scalar-relativistic r2SCAN gives a free pair of neutral yttrium and tantalum atoms (lowest electronic state found, positive when Ta carries the partial positive charge) a dipole moment at R = 0.8 Å of -1.11 D, a dipole moment at R = 0.9 Å of -0.57 D, a dipole moment at R = 1 Å of -0.36 D, a dipole moment at R = 1.1 Å of -0.39 D, a dipole moment at R = 1.2 Å of -0.40 D and a dipole moment at R = 1.3 Å of -0.41 D.
rev-vdW-DF2 predicts that gaseous Ir2(C14H18)(CO)4 (C14H18 has SMILES CC1=C(C)C2=C(C)C(C)=C(C)C2=C1C) (from the crystal with space group P21/c, 4 formula units per primitive cell) has a μ of 7.90 D, a mean distance between bonded iridium and carbon atoms of 2.220 Å and a mean bridged Ir-Ir distance of 2.971 Å.
ωB97X-D3(BJ) predicts that gaseous RhH(CH2CHCH2)(SiH3)(CO) has a μ of 2.32 D.
PBE0-D3(BJ) gives gaseous Ru(EtCp)(dmpd) (dmpd: 2,4-dimethylpentadienyl) a molecular dipole moment of 0.98 D, a HOMO eigenvalue of -5.67 eV, a calculated HOMO-LUMO gap of 5.46 eV, a zero-point energy, E_ZPE of 794.5 kJ/mol and a standard molar entropy at 298 K of 512 J/(mol K).